Computed values

Crystal	Symmetry	Method	min. optical phonon freq. at Γ (imag. as negative) [1/cm]
KRhSSe	R3m	N12	96.87